Simulation summary

According to vdW-DF2, the (010) face of Hg3S2Se (Cc) (film thickness 6.3 Å) has an ionization energy of 5.48 eV.
According to hybrid DFT (HSE06), a two-dimensional crystal of MoTe2 (P63mc) (3L) has an ionization energy of 5.13 eV. Measurements on MoTe2 (P63/mmc) find an ionisation energy of 4.9 eV ((0001) face, photoemission).
At the DFT (r2SCAN) level, the (11-20) face of Cs4HgP2 (R-3m) (film thickness 15.3 Å) shows an ionization energy of 2.27 eV.
According to r²SCAN+D3(BJ), a two-dimensional crystal of SiSe (Cmc21) (3L) has an ionization energy of 4.89 eV.
At the r²SCAN+rVV10 level, the (11-20) face of Pb2CdTe3 (P-3m1) (film thickness 11.1 Å) shows an ionization energy of 4.97 eV.
According to LDA+U, the (010) face of MnZnF4 (P21/c) (film thickness 4.8 Å) (remark: not the ground state) has an ionization energy of 7.44 eV.
At the DFT (PBEsol) level, the (11-20) face of In4AlP4Sb (Cm) (film thickness 4.2 Å) shows an ionization energy of 5.39 eV.
At the DFT (PBEsol) level, the (100) face of MgSbSe2Br (C2/m) (film thickness 13.0 Å) shows an ionization energy of 5.31 eV.